DFT results

| compound | theory | result |
|---|---|---|
| reaction cyclo[CH(CH(CH3)2)CH2CH2CH(CH3)CH2CH2]* → cyclo[C(CH(CH3)2)CH2CH2CH(CH3)CH2CH2]* + H* on Ru(10-15) | rev-vdW-DF2 | stretched C-H bond length in the TS geometry (bond breaking) 1.49 Å; absolute value of the transition-state imaginary frequency, frozen slab 861 cm^-1; net charge on the adsorbate at the saddle point (Bader partitioning) 0.00 e; ZPE(TS) − ZPE(reactant state) -0.18 eV |
| step from cyclo[CCHCHCHCHCH]* and O* (initial state) to cyclo[CCCHCHCHCH]* and OH* (final state) on the Rh(111) facet | rev-vdW-DF2 | stretched C-H bond length in the TS geometry (bond breaking) 1.58 Å; d(H–O) at the transition state for the incipient bond 1.09 Å; absolute value of the transition-state imaginary frequency, frozen slab 394 cm^-1; net charge on the adsorbate at the saddle point (Bader partitioning) -0.84 e; ZPE(TS) − ZPE(reactant state) -0.14 eV |
| Ir(211): cyclo[CCH₂CH₂CHCHCH₂CH₂CH]* → cyclo[CCH₂CH₂CCHCH₂CH₂CH]* + H* | rev-vdW-DF2 | stretched C-H bond length in the TS geometry (bond breaking) 1.55 Å; absolute value of the transition-state imaginary frequency, frozen slab 809 cm^-1; net charge on the adsorbate at the saddle point (Bader partitioning) -0.29 e; ZPE(TS) − ZPE(reactant state) -0.13 eV |
| CH₃CH₂CH₂* dissociation to CH₃CHCH₂* + H* at the (111) surface of molybdenum | rev-vdW-DF2 | stretched C-H bond length in the TS geometry (bond breaking) 1.57 Å; absolute value of the transition-state imaginary frequency, frozen slab 841 cm^-1; net charge on the adsorbate at the saddle point (Bader partitioning) -0.61 e; ZPE(TS) − ZPE(reactant state) -0.13 eV |